DFT results

AlInScN3 [P3m1, no. 156] by r²SCAN → lowest q = 0 optical phonon frequency ν_opt (minus sign if imaginary) 136.2 1/cm, κl,avg (300 K) 9.061 W/mK, κph(300 K) perpendicular to the c axis 9.424 W/mK, κL,c(300 K) 8.333 W/mK, average lattice thermal conductivity of the isotopically pure crystal at 300 K 9.066 W/mK
CdSiN2 [I-42d, no. 122], +2.4% equibiaxial strain in (001) by HSE06 → lowest q = 0 optical phonon frequency ν_opt (minus sign if imaginary) 123.8 1/cm
BaS3 [Aea2], -1.2% uniaxial strain along [010] by r²SCAN → lowest q = 0 optical phonon frequency ν_opt (minus sign if imaginary) 42.73 1/cm, average electronic part of the relative permittivity 4.531, mean long-wavelength refractive index 2.128
HfWS4 [P-6m2, no. 187] by r2SCAN+D3(BJ) → lowest q = 0 optical phonon frequency ν_opt (minus sign if imaginary) 21.34 1/cm